compound  symmetry  case  functional  remark  calculated energy band gap [eV]  measured
strontium magnesium phosphide (Sr3Mg2P4)  #12  lattice parameters set to Sr3Mg2As4 values  HSE06  -  0.52  -
copper gallium aluminum sulfide (Cu2GaAlS4)  #82  +3% axial strain along [110] at fixed cross-section  HSE06  -  2.50  -
Mg4 S2 Se1 Te1  #156  biaxially strained by +2% in the (0001) plane  HSE06@PBE  -  2.38  -
Cs2InH5  P4/mmm  -  DSH  -  3.74  -
Nb8Pb intermetallic  #139  -  HSE06  -  0.00  -
Br1 Cs1 O3 U1  #11  +3% strain applied along the [010] axis  DD-r2SCANH  -  4.90  -
Ag1 Cd1 P1 S4  #82  -  GW (G₀W₀@HSE06)  -  3.52  -
Br1 Cl3 Ga1 Na1  #8  -2.4% strain applied along the [010] axis  PBE0  -  6.06  -
Al2 Ge1 Li2 O6  #12  -  HSE06  -  6.74  -
VMnNi2 intermetallic  #139  -  r2SCAN+rVV10  doubtful  0.00  -
NbW7  P4/mmm  -  PBEsol  -  0.00  -
Mg6SnO8  Fm-3m  -1.5% biaxial strain in the (001) plane  HSE06  -  5.63  -
Cd2 Hg2 Se1 Te3  #8  -  revPBE0  -  1.07  -
Al2 K2 S1 Se3  #6  -  r2SCAN  -  3.29  -
Sm2CrMoO8  I-4m2  +1.5% uniaxial strain along [001]  HISS  doubtful: the run may have ended in a false, metastable or unconverged electronic or spin state  0.00  -
cadmium mercury sulfide (CdHgS2)  #8  -  r2SCAN+SOC  -  0.54  -
Cu3Au-type PdCu3  -  -2% strain applied along the [111] axis  HSE06  -  0.00  unstrained PdCu3 (Fm-3m): band gap = 0 eV (a metal, no gap)
Ga2 Se2 Te1  #109  biaxially strained by +1% in the (100) plane  optB88-vdW  doubtful: the result may owe much to the strain of another method's geometry  1.53  -
sodium beryllium arsenide (NaBeAs)  #194  biaxially strained by -2% in the (10-10) plane  HSE06  -  1.84  -
B1 Ga5 In1 P7  #160  -  evGW0@r2SCAN  -  0.88  -
Ba2In5Al3 intermetallic  #115  biaxially strained by -1.5% in the (001) plane  r2SCAN  -  0.00  -
As5 B1 Ga2 In2  #5  -  r2SCAN  -  0.20  -
Br1 Cs3 O4 S1  #215  -  PBEsol  -  3.55  -
S  #154  -  evGW0@r2SCAN  -  4.32  S (native sulfur, Fddd): band gap = 2.6 eV (approximate)
Hf1 S3 Se1 Ti1  #8  +1.8% shear, axes [001] and [010]  evGW@r2SCAN  -  1.39  -
Hf2Pt2Co2ZnGa  P-4m2  +2.25% uniaxial strain along [110]  r2SCAN  -  0.00  -
Ga2 Li2 S3 Te1  #5  -  DD-RSH-CAM  -  3.96  -
Bi4 Ge1 Sn1 Te8  #12  -  B1WC  -  1.01  -
calcium scandium tantalum oxide (Ca2ScTaO6)  #123  -  HSE06  -  3.29  -
Cd1 O7 S2  #2  -  TASK  -  6.44  -
silver vanadium oxide (AgVO3)  #148  -  LDA  -  1.32  -
GeS2  I-42d  -  DD-RSH-CAM  -  4.47  GeS2 (amorphous): optical gap = 3.07 eV (298 K, Tauc gap)